Calculated properties

rhombohedral ordered Mg0.5Zn0.5O in R3m, (0001) plane strained biaxially by -0.5% by GGA-PBEsol → strain perpendicular to the (0001) plane 0.374 %
rhombohedral ordered Cd0.8Hg0.2S0.2Se0.8 in R3m, (0001) plane strained biaxially by +0.8% by HSE → strain perpendicular to the (0001) plane -0.664 %
rhombohedral ordered In0.4Al0.6As0.6P0.4 in R3m, (0001) plane strained biaxially by -0.5% by r²SCAN → strain perpendicular to the (0001) plane 0.265 %
trigonal ordered In0.5Ga0.5S0.25Te0.75 in P3m1, (0001) plane strained biaxially by -1.5% by r2SCAN+D3(BJ) → strain perpendicular to the (0001) plane 0.910 %
rhombohedral GaAl3BP5 in R3m, (0001) plane strained biaxially by +1% by r²SCAN → strain perpendicular to the (0001) plane -0.446 %
hexagonal MgMoN2 in P63/mmc, (0001) plane strained biaxially by +3% by GGA-PBEsol → strain perpendicular to the (0001) plane -0.955 %
ScGa2Al2N5 in R3m, -0.5% biaxial strain in the (0001) plane by HSE → strain perpendicular to the (0001) plane 0.226 %
rhombohedral Sr2Au3Ge in R-3m, (0001) plane strained biaxially by +0.75% by r²SCAN → strain perpendicular to the (0001) plane -0.670 %
rhombohedral BaBi2Al2O7 in R32, (0001) plane strained biaxially by -1.5% by HSE → strain perpendicular to the (0001) plane 0.983 %
trigonal Ga3P2As in P3m1, (0001) plane strained biaxially by -1.5% by GGA-PBEsol → strain perpendicular to the (0001) plane 0.700 %
AuSn2Sb in R-3m, +3% biaxial strain in the (0001) plane by r²SCAN → strain perpendicular to the (0001) plane -4.015 %
Li3NbS3Te in R3m, +2% biaxial strain in the (0001) plane by r²SCAN → strain perpendicular to the (0001) plane -2.173 %
rhombohedral CdS in R3m, (0001) plane strained biaxially by +2.25% by HSE → strain perpendicular to the (0001) plane -1.993 %
Fe7Al2 in P-3m1, +2.4% biaxial strain in the (0001) plane by r²SCAN → strain perpendicular to the (0001) plane -0.677 %
trigonal ordered In0.5Ga0.5Se0.5Te0.5 in P3m1, (0001) plane strained biaxially by -0.5% by r2SCAN+D3(BJ) → strain perpendicular to the (0001) plane 0.291 %
wurtzite MgTe in P63mc, -0.75% biaxial strain in the (0001) plane by r²SCAN → strain perpendicular to the (0001) plane 0.586 %
ilmenite-type CaSnO3, (0001) plane strained biaxially by +1% by r²SCAN → strain perpendicular to the (0001) plane -0.866 %
rhombohedral CaCu4P2 in R-3m, (0001) plane strained biaxially by -0.5% by r²SCAN → strain perpendicular to the (0001) plane 0.359 %
rhombohedral InGeTe2 in R-3m, (0001) plane strained biaxially by +3% by GGA-PBEsol → strain perpendicular to the (0001) plane -3.786 %
trigonal In4Al2PSb5 in P3m1, (0001) plane strained biaxially by +1.5% by r²SCAN → strain perpendicular to the (0001) plane -0.705 %
2H-WS2 in P63/mmc, +1% biaxial strain in the (0001) plane by r2SCAN+D3(BJ) → strain perpendicular to the (0001) plane -0.356 %
2H-WSe2 in P63/mmc, (0001) plane strained biaxially by +1.5% by r2SCAN+rVV10 → strain perpendicular to the (0001) plane -0.674 %
trigonal AlSiCN in P3m1, (0001) plane strained biaxially by +2.4% by r²SCAN → strain perpendicular to the (0001) plane -0.857 %
MgCdSTe in R3m, +2% biaxial strain in the (0001) plane by r²SCAN → strain perpendicular to the (0001) plane -1.458 %